{"formula": "amorphous SiO2 with 4.1 OH per nm²", "case": "reaction Ru(PhEt)(Et-chd) → Ru(PhEt)* + Et-chd (Ru(PhEt)(Et-chd) = (1-ethyl-1,4-cyclohexadiene)(ethylbenzene)ruthenium) at a full inhibitor layer of (dimethylamino)trimethylsilane (bound by SiMe3(NMe2) + H* → SiC3H9* + C2H7N; 2.8 per nm²), less one molecule per cell,, 1.45 nm² cell, gas at 10 Pa", "xc": "transition-state theory on ωB97M-V//r2SCAN+rVV10", "remark": "not checked against measurements; a spectator ligand has slipped on or left its metal; from a constrained structure, not a true saddle; one patch of a glass that a learned potential made; the constraint may raise the top; the slab has a lower form; the top is only rough; with estimated vibrations", "log10 of the net rate per site in s⁻¹, ignoring competing reactions (150 °C)": -27.5, "log10 of the net rate per site in s⁻¹, ignoring competing reactions (250 °C)": -22.7, "log10 of the net rate per site in s⁻¹, ignoring competing reactions (350 °C)": -19.4}